DFT results

At the r²SCAN level, LaNi5Si2 in Immm shows a density of 7.32 g/cm³, an energy above competing phases of 59 meV/atom, a cohesive energy of 5.08 eV/atom and a states at Fermi level of 0.51 per eV per atom.

At the r2SCAN+U+rVV10 level, Mn3PtO8 in R-3m shows a density of 6.24 g/cm³ and an energy above competing phases of 98 meV/atom.

At the r2SCAN+rVV10 level, monoclinic InV₂O₆ in C2/m shows a density of 5.10 g/cm³ and a cohesive energy of 5.70 eV/atom.

At the r2SCAN+rVV10 level, Tb3InS in Pnma shows a density of 7.97 g/cm³, an energy above competing phases of 8 meV/atom and a states at Fermi level of 0.45 per eV per atom.

According to r²SCAN, cubic FeN in F4̄3m has a density of 5.30 g/cm³, an energy above competing phases of -106 meV/atom and a cohesive energy of 4.88 eV/atom.

At the r2SCAN+U level, cubic Lu₂Ru₂O₇ in Fd3̄m shows a density of 8.66 g/cm³ and an energy above competing phases of -45 meV/atom.

According to r²SCAN, La2Pt4Al3 in Cmce has a density of 11.02 g/cm³, an energy above competing phases of 56 meV/atom, a cohesive energy of 5.76 eV/atom and a states at Fermi level of 0.47 per eV per atom.

According to r²SCAN, cubic CuS₂ in Pa3̄ has a density of 4.38 g/cm³, an energy above competing phases of 11 meV/atom, a cohesive energy of 3.44 eV/atom and a states at Fermi level of 0.48 per eV per atom. As measured, it has a density of 4.24 g/cm³ (pyrite type).

According to r2SCAN+rVV10, orthorhombic MgC₂ in Pmn2₁ (no spin) has a density of 2.11 g/cm³ and a cohesive energy of 5.44 eV/atom. In experiments on MgC2 (tetragonal, ThC2 type), the density is 2.07 g/cm³ (X-ray).

At the r²SCAN level, MnZnBi in P21/m shows a density of 8.84 g/cm³, an energy above competing phases of 87 meV/atom, a cohesive energy of 2.31 eV/atom and a states at Fermi level of 0.41 per eV per atom.

At the r²SCAN level, triclinic PbCuAsO₄ in P1̄ shows a density of 6.34 g/cm³, an energy above competing phases of 5 meV/atom and a cohesive energy of 4.22 eV/atom.

According to r²SCAN, rhombohedral ZrCl in R3̄m (no spin) has a density of 4.47 g/cm³, a cohesive energy of 5.01 eV/atom and a states at Fermi level of 0.215 per eV per atom.

At the r2SCAN+rVV10 level, rhombohedral YAg₃Te₃ in R3̄ shows a density of 6.97 g/cm³, an energy above competing phases of 11 meV/atom and a cohesive energy of 3.69 eV/atom.

According to r²SCAN, hexagonal AcN in P6₃mc has a density of 8.02 g/cm³, an energy above competing phases of -173 meV/atom and a cohesive energy of 5.45 eV/atom.

According to r2SCAN+U, triclinic MnZr₇Mo₈O₃₂ in P1 has a density of 6.35 g/cm³ and an energy above competing phases of 78 meV/atom.

At the r²SCAN level, Ru2TaIn in P4/mmm shows a density of 12.85 g/cm³, an energy above competing phases of 16 meV/atom, a cohesive energy of 6.15 eV/atom and a states at Fermi level of 0.27 per eV per atom.

At the LDA level, InZr6N4 in Cmcm shows a density of 7.61 g/cm³, an energy above competing phases of 75 meV/atom and a states at Fermi level of 0.41 per eV per atom.

At the r2SCAN+U+rVV10 level, monoclinic V₆O₁₃ in C2/m shows a density of 3.95 g/cm³, an energy above competing phases of 6 meV/atom and a states at Fermi level of 0.09 per eV per atom. Measurements on V6O13 (C2/m) find a density of 3.91 g/cm³.

At the r2SCAN+rVV10 level, rhombohedral K₃Cu₃As₂ in R3̄m shows a density of 3.99 g/cm³, an energy above competing phases of -6 meV/atom and a cohesive energy of 3.04 eV/atom.

At the r2SCAN+rVV10 level, orthorhombic PbS in Pnma shows a density of 7.58 g/cm³, an energy above competing phases of 14 meV/atom and a cohesive energy of 3.75 eV/atom. In experiments on PbS (Fm-3m), the cohesive energy is 574.2 kJ/mol (298 K). In experiments on PbS (cubic, Fm-3m), the density is 7.6 g/cm³ (298 K).

According to r²SCAN, cubic MnNiRhSn in F4̄3m has a density of 9.49 g/cm³, an energy above competing phases of 54 meV/atom, a cohesive energy of 4.49 eV/atom and a states at Fermi level of 0.84 per eV per atom.

According to r²SCAN, orthorhombic Mn₅As₄ in Cmc2₁ has a density of 6.13 g/cm³, an energy above competing phases of 22 meV/atom, a cohesive energy of 3.48 eV/atom and a states at Fermi level of 0.35 per eV per atom.

According to r²SCAN, La5PdSe4 in I4/m has a density of 6.49 g/cm³, an energy above competing phases of 27 meV/atom, a cohesive energy of 5.33 eV/atom and a states at Fermi level of 0.73 per eV per atom.

According to r2SCAN+rVV10, orthorhombic Sr₂MnAs₂ in Ibam has a density of 4.69 g/cm³, an energy above competing phases of -42 meV/atom and a cohesive energy of 3.88 eV/atom.